HfN7Zr6 (I4/mmm, #139), O_N defect (site 2 of 4), doped with 14.3% oxygen | DFT-PBEsol | near-Fermi-level density of states (DOS, window half-width ≈ 0.4 eV) 0.341 states/eV per atom
AlBaBiO6Pb (F-43m, #216) | DFT-PBEsol | E_f -1.93 eV/atom
Co6FeP4 (P-6m2, #187), neutral V_P defect (9-fold site), 33-site supercell | PBEsol+DMFT (remark: not the ground state) | largest paramagnetic-state d-shell local moment at long times 2.449 μ_B | largest instantaneous d-shell magnetic moment 2.664 μ_B
MnFeS3 (P21/m) | DFT-PBEsol | mean atomic volume 14.1 A^3/atom
BeZn3Te4 (P-43m), Sb substituting for Te, 1 in 16 | PET-OMat-S+D3(BJ) (machine-learned potential) | substitution energy 1.28 eV
CoIr2 (C2/m, #12) | hybrid DFT (HSE06) | near-Fermi-level density of states (DOS, window half-width ≈ 0.4 eV) 0.611 states/eV per atom | spin polarization P close to the Fermi level -2.87 % | largest single-site spin moment (m_max) 2.304 μ_B
CsRhSe2 (P-3m1, #164), neutral V_Cs defect, 36-site supercell | DFT (r2SCAN) (remark: doubtful: the moment doesn't fit the electron count, so bands are partly filled on this k-mesh) | net spin magnetisation per cell 0.502 μ_B | largest single-site spin moment (m_max) 0.032 μ_B
Ge2Ni3Pt (P4mm, #99) | DFT (r2SCAN) | near-Fermi-level density of states (DOS, window half-width ≈ 0.4 eV) 0.270 states/eV per atom